{"compound": "Ni2Mn3", "space_group": "P4/mmm", "method": "GGA-PBEsol", "remark": "doubtful", "net magnetization [μB/atom]": 1.84}
{"compound": "Sr2AgSb", "space_group": "Fm-3m", "method": "r²SCAN", "Poisson's ratio νH in the Hill approximation": 0.232, "longitudinal wave velocity of the polycrystalline aggregate [km s⁻¹]": 3.579, "vt (polycrystal) [km s⁻¹]": 2.115, "Debye temperature (elastic) [K]": 221.3}
{"compound": "RuSi2", "space_group": "Immm", "method": "rSCAN", "DOS within ~0.4 eV of EF [states/eV per atom]": 0.201}
{"compound": "Mo2V", "space_group": "P21/m", "method": "GGA-PBEsol", "DOS within ~0.2 eV of EF [states/eV per atom]": 0.609}
{"compound": "C5OsSe5", "space_group": "C2/c", "system": "on the lattice of C5FeSe5", "method": "r²SCAN0", "calculated minimum vertical band gap [eV]": 2.667}
{"compound": "Al5Ni2CuCo2", "space_group": "Amm2", "method": "PET-OMat-S (machine-learned potential)", "shear modulus (VRH average) [GPa]": 76.94, "VRH-averaged elastic modulus E [GPa]": 198.0, "Poisson's ratio νH in the Hill approximation": 0.286, "longitudinal wave velocity of the polycrystalline aggregate [km s⁻¹]": 6.566, "vt (polycrystal) [km s⁻¹]": 3.592, "Debye temperature (elastic) [K]": 519.7}
{"compound": "Fe4Ag3Pt2", "space_group": "Imm2", "system": "on the lattice of Fe4Ni3Pt2", "method": "GGA-PBEsol", "DOS within ~0.2 eV of EF [states/eV per atom]": 0.778, "DOS spin polarization near EF [%]": -25.10, "largest local magnetic moment (spin contribution) [μ_B]": 2.384}
{"compound": "ordered Ta0.5Nb0.5N", "space_group": "Pmm2", "system": "Pmm2 order with 25% unlike pairs", "method": "r²SCAN", "unit-cell edge length a [Å]": 2.911, "unit cell dimension b [Å]": 9.033, "unit-cell parameter c [Å]": 10.44, "density ρ [g/cm3]": 10.96, "average nearest-neighbor distance ⟨dNN⟩ [Å]": 2.082}